Computed values

When MoWBa2O8 (I-4, no. 82) is calculated with vdW-DF-cx+U, the volume per atom is 16.5 Å³/atom.